Simulation summary

HISS predicts that ordered Na$_{0.5}$Li$_{0.5}$InTe$_{2}$ [I-4, tetragonal] (shear strain of +4.5% between the [001] and [100] directions) has a calculated smallest direct gap of 2.375 eV.

LDA predicts that B$_{3}$N$_{2}$P [I-4m2, tetragonal] has a calculated smallest direct gap of 1.634 eV.

HSE12s gives AlGaTe$_{3}$ [Cc, monoclinic] (ε$_{biax}$ = +1% in the (100) plane) a calculated smallest direct gap of 1.390 eV, an energy relative to the unstrained cell of 1.099 meV/atom and a mean in-plane stress, positive in tension of 0.526 GPa.

r2SCAN0 gives In$_{2}$B$_{3}$N$_{5}$ [I-4m2, tetragonal] a calculated smallest direct gap of 2.787 eV.

evGW@r2SCAN predicts that cubic barium fluoride (ε$_{biax}$ = +0.8% in the (110) plane) has a calculated smallest direct gap of 11.06 eV. In the lab, unstrained BaF2 (fluorite, Fm-3m) shows a smallest direct gap of 11.0 eV (single crystal, Γ15-Γ1 interband transition, above exciton peak, reflection spectra).

SCAN gives CdZn$_{2}$Se$_{3}$ [Imm2, orthorhombic] a calculated smallest direct gap of 1.354 eV.

B3PW91 gives ordered CuIn$_{0.5}$Ga$_{0.5}$SeTe [C2, monoclinic] a calculated smallest direct gap of 1.203 eV.

B3PW91 gives ordered Cd$_{0.5}$Hg$_{0.5}$Se [Cm, monoclinic] (ε$_{biax}$ = +1.5% in the (001) plane) a calculated smallest direct gap of 0.821 eV.